Computed values

When HfFeNiSi2 (space group I-4m2) (uniaxial strain ∥ [001]: -2.4%) is calculated with AM05, the lowest optical phonon frequency at Γ (imaginary shown as negative) is 140.6 1/cm. When MgHg4S4Se (space group R3m) (-1.6% biaxial strain in the (0001) plane) is calculated with DFT (r2SCAN), the ε⊥ (normal to the (0001) plane) is 1.533 %. We ran SCAN+rVV10 on SrPb2S3 (space group P-3m1) and found that its formation energy from the elements is -1.24 eV/atom. When Ag2NaInBr4 (space group P2/m) (on the lattice of K2NaInBr4) is calculated with DFT (PBEsol), the calculated bandgap energy is 1.78 eV. When ordered YInSe2.5S0.5 (space group Cm) (uniaxial strain ∥ [001]: -4.5%) is calculated with rVV10, the elastic strain energy is 9.191 meV per atom and the uniaxial stress (tension positive) is -2.119 GPa. When Ni2AgGa (space group I4/mmm) is calculated with PBEsol+DMFT, the maximum PM-phase persistent d-shell moment is 0.048 Bohr magnetons, the largest unscreened (instantaneous) d-shell local moment is 0.978 Bohr magnetons and the ratio of the quasiparticle effective mass to the band mass is 1.388. We ran hybrid DFT (HSE06) on Nb2V3Al (space group R-3m) and found that its cell volume per atom is 15.0 Å^3/atom. When CaLaNi2Si4 (space group Amm2) ((100) plane strained biaxially by +2%) is calculated with SevenNet-l3i5 (machine-learned potential) (remark: without LO-TO splitting), the highest optical phonon frequency at Γ is 386 1/cm.